First-principles data

## orthorhombic SrMgNi₂In₄ (space group Amm2)
DFT-r2SCAN results
first-neighbor distance r(Ni–In): 2.64 Å
first-neighbor distance r(Mg–Ni): 2.75 Å
first-neighbor distance r(Sr–Ni): 2.86 Å

## monoclinic Rb₃Au₂TlSb₂ (space group Pm)
r2SCAN+rVV10 results
E_hull: 42 meV per atom
energy of cohesion: 2.69 eV atom⁻¹
volumetric mass density: 6.61 g/cm3
heat of formation with spin-orbit effects included: -0.420 eV atom⁻¹

## tetragonal Ag₂HfF₆ (space group P4₂/mnm)
DFT-HSE06 results
theoretical lowest direct bandgap: 4.31 eV
bandgap calculated with spin–orbit coupling (SOC): 4.23 eV
theoretical E_g^dir (with SOC): 4.23 eV

## Cs2SnVCl6 (space group Fm-3m)
r2SCAN+U+rVV10 results
E_hull: 33 meV per atom
volumetric mass density: 3.68 g/cm3
heat of formation with spin-orbit effects included: -1.781 eV atom⁻¹

## orthorhombic DyAsS (space group Pnma)
DFT-r2SCAN results
density of states at the Fermi level: 0.006 per eV per atom

## trigonal BaAlPbH (space group P3m1)
r2SCAN+rVV10 results
Al quadrupolar coupling magnitude: 0.546 MHz
highest NQR transition frequency for Al: 0.164 MHz
zz component of the Pb electric-field-gradient tensor in its principal axis system: -21.8 ×10²¹ V/m²
EFG asymmetry (Pb): 0.00
zz component of the H electric-field-gradient tensor in its principal axis system: 0.55 ×10²¹ V/m²
EFG asymmetry (H): 0.00

## triclinic Ca₄HfN₄ (space group P-1)
DFT-r2SCAN results
C24: -5.9 GPa
C25: -1.3 GPa
C26: 1.7 GPa
C34: -8.4 GPa
C35: 6.3 GPa
C36: 11.1 GPa

## rhombohedral Ca₃TiNb₃N₈ (space group R-3m)
DFT-r2SCAN results
perceptual lightness L*: 64
colour parameter a*: -2
colour coordinate b*: -4
C* value in CIELAB color space: 4

## orthorhombic YCoSn₂ (space group Cmcm)
DFT-r2SCAN results
plasma frequency: 2.92 eV
Fermi velocity v_F (rms): 4.07 ×10⁵ m/s
resistivity–mean free path product (ρλ): 25.8 ×10⁻¹⁶ Ω m²
minimum plasma energy ħω_p: 2.30 eV
largest principal value of ω_p: 3.47 eV
product of resistivity and electron mean free path along the most favourable axis: 20.5 ×10⁻¹⁶ Ω m²

## rhombohedral LaAl₃(BO₃)₄ (space group R32)
DFT-r2SCAN results
rigidity modulus: 85.7 GPa
E-modulus: 224 GPa
Poisson's ratio ν: 0.31
volumetric mass density: 4.06 g/cm3
bulk modulus (K): 186 GPa
universal anisotropic index: 0.56

## triclinic RbAsIF₃ (space group P-1)
r2SCAN+SOC results
valence-band spin-splitting energy: 0.00 meV
spin-splitting coefficient α_VB: 0.00 eV Å
conduction-band spin splitting: 0.00 meV
SOC-induced spin-splitting parameter α (conduction band): 0.00 eV Å

## LaV2Si2C (space group P4/mmm)
DFT-r2SCAN results
C11: 307 GPa
C12: 76.1 GPa
C13: 67.5 GPa
C33: 259 GPa
C44: 107 GPa
C66: 110 GPa

## Ca2Au3Sn2 (space group R-3m)
DFT-r2SCAN results
N(E_F) with SOC: 0.32 per eV per atom

## K2MgZrSe4 (space group P2/m)
r2SCAN+rVV10 results
volume: 25.8 Å3/atom

## Sc4InSnN (space group Cmcm)
DFT-r2SCAN results
C11: 192 GPa
C12: 37.1 GPa
C13: 38.0 GPa
C22: 171 GPa
C23: 37.1 GPa
C33: 192 GPa

## orthorhombic LaAt₃ (space group Cmcm)
r2SCAN+rVV10 results
electron effective mass parallel to the layers: 1.2 m₀
DOS effective mass m_d* of the conduction band: 1.6 m₀
N_C (300 K): 5.3e+19 cm^-3
E_CB2 − E_CB1: 0.10 eV
effective hole mass: 0.54 m₀
in-plane hole mass: 0.42 m₀

## cubic Sr₃AlO (space group Pm-3m)
r2SCAN+rVV10 results
zz component of the Sr electric-field-gradient tensor in its principal axis system: -8.51 ×10²¹ V/m²
EFG asymmetry (Sr): 0.00
Sr quadrupolar coupling magnitude: 62.7 MHz
highest NQR transition frequency for Sr: 10.5 MHz
zz component of the Al electric-field-gradient tensor in its principal axis system: 1.17 ×10²¹ V/m²
EFG asymmetry (Al): 0.00

## hexagonal Ba₂Ga₃Al₆ (space group P-62m)
DFT-r2SCAN results
spectral reflectance R(λ) at 450 nm: 64 %
spectral reflectance R(λ) at 550 nm: 60 %
spectral reflectance R(λ) at 633 nm: 62 %
spectral reflectance R(λ) at 650 nm: 61 %

## NiCu5Zn6 (space group Cmmm)
DFT-r2SCAN results
ΔE_f: -0.13 eV atom⁻¹

## monoclinic BaSr₂Al₂P₄ (space group C2/m)
r2SCAN+rVV10 shifted to the HSE06 gap results
refractive index in the long-wavelength limit: 2.76
ion-clamped dielectric constant: 7.63
n(589 nm): 3.07
Δn(λ → ∞): 0.122
birefringence Δn at 589 nm: 0.217
direct absorption edge (α = 1 μm⁻¹): 1.31 eV

## tetragonal Sr₂CuAu₃Al₄ (space group P-4m2)
DFT-r2SCAN results
Im ε_inter at ħω = 3 eV: 6.0
Im ε_inter at ħω = 5 eV: 5.5

## tetragonal Y₂Pt₄ZnSn₃ (space group P-4m2)
DFT-r2SCAN results
worst-axis ρ_0λ: 34.0 ×10⁻¹⁶ Ω m²

## Sc2CuSb4 (space group P-4m2)
DFT-r2SCAN results
mean Bader effective charge Q_B of Sc: 1.55 e
mean Bader effective charge Q_B of Cu: -0.41 e
mean Bader effective charge Q_B of Sb: -0.67 e

## Rh4Pd (space group Immm)
DFT-r2SCAN results
unscreened intraband plasma energy: 7.51 eV
minimum unscreened ħω_p over polarizations: 6.90 eV
first (lowest) plasmon energy: 8.83 eV
plasmonic quality factor −ε_1/ε_2 at 633 nm: 1.3
total solar absorptance of an opaque surface: 16 %
luminous transmittance T_lum for a 10 nm thin film: 12 %

## TiFeCo6 (space group P4/mmm)
DFT-r2SCAN results
volume: 11.4 Å3/atom

## cubic K₃Bi
r2SCAN shifted to the HSE06 gap+SOC results
refractive index in the long-wavelength limit: 2.96
ion-clamped dielectric constant: 8.74
n(589 nm): 3.35
direct absorption edge (α = 1 μm⁻¹): 0.48 eV
theoretical absorption onset relative to the band gap: 0.10 eV
direct absorption edge (α = 10 μm⁻¹): 1.67 eV

## trigonal PbInIO₆ (space group P312)
DFT-r2SCAN results
zz component of the I electric-field-gradient tensor in its principal axis system: 2.27 ×10²¹ V/m²
EFG asymmetry (I): 0.00
I quadrupolar coupling magnitude: 37.7 MHz
highest NQR transition frequency for I: 11.3 MHz
zz component of the O electric-field-gradient tensor in its principal axis system: 14.1 ×10²¹ V/m²
EFG asymmetry (O): 0.49

## LaPd3Al5 (space group Cmcm)
DFT-r2SCAN results
density of states at the Fermi level: 0.38 per eV per atom

## tetragonal La₂Au₃ZnSn₄ (space group P-4m2)
DFT-r2SCAN results
400–700 nm absorption cross section per volume of a sphere in water in the small-particle limit: 13 μm²/μm³
700–1350 nm absorption cross section per volume of a sphere in water in the small-particle limit: 5.0 μm²/μm³

## hexagonal PuO(CO₃) (space group P6₃/mmc)
r2SCAN+U results
magnitude of m_s(Pu) with SOC: 3.31 μ_B

## tetragonal PrCu₂Si₂ (space group I4/mmm)
DFT-r2SCAN results
C11: 219 GPa
C12: 52.9 GPa
C13: 79.3 GPa
C33: 199 GPa
C44: 95.1 GPa
C66: 69.2 GPa

## V6FeCo (space group P4/mmm)
DFT-r2SCAN results
volume: 12.4 Å3/atom